{"compound": "Ti5SiSb3", "space_group": "P63/mcm", "method": "DFT (r2SCAN)", "G [GPa]": 77.8, "Young's modulus of elasticity [GPa]": 193, "Poisson's ratio (μ)": 0.24, "density ρ [g/cm^3]": 6.61, "hydrostatic bulk modulus [GPa]": 125, "universal anisotropic index": 0.04}
{"compound": "calcium dysprosium arsenide (Ca3DyAs3)", "space_group": "#9", "method": "r²SCAN+rVV10", "hole mass along the b-axis [m_0]": 0.33, "out-of-plane hole effective mass (⊥ ab) [m_0]": 0.37, "mh* (∥ a) [m_0]": 0.39}
{"compound": "PbHgHF6", "space_group": "#1", "method": "DFT (r2SCAN)", "shortest H–F bond length [Å]": 1.03, "shortest Hg–F bond length [Å]": 2.20, "shortest Pb–F bond length [Å]": 2.21}
{"compound": "zirconium nickel antimonide (Zr3Ni3Sb4)", "space_group": "#220", "method": "DFT (r2SCAN)", "elastic constant C11 [GPa]": 229, "elastic constant C12 [GPa]": 78.0, "elastic constant C44 [GPa]": 64.9}
{"compound": "Sc2HfAu3 intermetallic", "space_group": "#65", "method": "DFT (r2SCAN)", "mean atoms-in-molecules (AIM) charge on Sc [e]": 1.65, "mean atoms-in-molecules (AIM) charge on Hf [e]": 1.74, "mean atoms-in-molecules (AIM) charge on Au [e]": -1.68}
{"compound": "Hg3S2I2", "space_group": "#74", "method": "r²SCAN+rVV10", "CBM effective mass [m_0]": 0.25}
{"compound": "Rb2Ag2GeSe4", "space_group": "Fddd", "method": "r²SCAN+rVV10", "energy above the convex hull [meV per atom]": 0.0, "energy of cohesion [eV atom⁻¹]": 3.28, "density ρ [g/cm^3]": 4.99}
{"compound": "Mg2MnTeO6", "space_group": "#146", "method": "r²SCAN+U", "G [GPa]": 70.4, "Young's modulus of elasticity [GPa]": 183, "Poisson's ratio (μ)": 0.30, "density ρ [g/cm^3]": 4.93, "hydrostatic bulk modulus [GPa]": 149, "universal anisotropic index": 0.31}
{"compound": "manganese iron boride (Mn3FeB4)", "space_group": "#6", "method": "DFT (r2SCAN)", "log-log slope of magnetic moment versus volume": 1.61, "hydrostatic bulk modulus [GPa]": 228}
{"compound": "Mg3Ru3Ge2Si", "space_group": "#189", "method": "DFT (r2SCAN)", "CIE 1976 lightness": 74, "CIELAB a*": 0.00, "b* coordinate in CIELAB colour space": 0.00, "chroma C*": 0.00}
{"compound": "VGa intermetallic", "space_group": "#123", "method": "DFT (r2SCAN)", "ħω_p (intraband, unscreened) [eV]": 4.47, "minimum Drude plasma frequency over polarization directions [eV]": 4.14, "lowest plasmon energy ħω_pl [eV]": 16.04, "αs (opaque sample) [%]": 50, "visible transmittance T_vis at a film thickness of 10 nm [%]": 20, "hyperbolic bandwidth [eV]": 0.00}
{"compound": "Cr3GeN", "space_group": "#115", "method": "DFT (r2SCAN)", "N NQCC (absolute value) [MHz]": 0.250, "position of the highest-frequency peak in the nitrogen NQR spectrum [MHz]": 0.188}